First-principles data

compound & theory & remark & result \\
\hline
gas-phase reaction Ta3F15 → 3 TaF5 & ωB97M(2)//PBE0-D3(BJ) & not checked against measurements & enthalpy of dissociation at 298 K 221.6 kJ/mol \\
gas-phase reaction [Ga(NEt2)3]2 → 2 Ga(NEt2)3 & ωB97M(2)//PBE0-D3(BJ) & not checked against measurements & dissociation enthalpy at 298 K 153.7 kJ/mol \\
gas-phase reaction [BiBr3]2 → 2 BiBr3 & CCSD(T)//PBE0-D3(BJ) & not checked against measurements & dissociation enthalpy at 298 K 47.1 kJ/mol \\
gas-phase reaction [CaBr2]2 → 2 CaBr2 & ωB97M(2)//PBE0-D3(BJ) & not checked against measurements & dissociation enthalpy at 298 K 207.5 kJ/mol \\
gas-phase reaction [GaCl2Br]2 → 2 GaCl2Br & ωB97M-V//PBE0-D3(BJ) & - & dissociation enthalpy at 298 K 92.1 kJ/mol; Gibbs free energy of reaction at 298 K and 1 bar 38 kJ/mol; Gibbs free energy of reaction at 500 K and 1 bar -2 kJ/mol; Gibbs free energy of reaction at 700 K and 1 bar -41 kJ/mol \\
the gas-phase reaction [ZnMe(NEtMe)]2 → 2 ZnMe(NEtMe) & CCSD(T)//PBE0-D3(BJ) & not checked against measurements & dissociation enthalpy at 298 K 151.8 kJ/mol \\
gas-phase reaction [LuI3]2 → 2 LuI3 & ωB97M(2)//PBE0-D3(BJ) & not checked against measurements & dissociation enthalpy at 298 K 212.1 kJ/mol \\
the gas-phase reaction [Mg(tBu)2]2 → 2 Mg(tBu)2 & ωB97M(2)//PBE0-D3(BJ) & not checked against measurements & dissociation enthalpy at 298 K 107.3 kJ/mol \\